With AFQMC on the volume (with the RPA's size correction), we obtain for TlAlTe2 (I4/mcm) a volume by AFQMC of 30.85 Å³ per atom, a correction by AFQMC to the volume of -3.7 % and a bulk modulus by AFQMC of 26 GPa.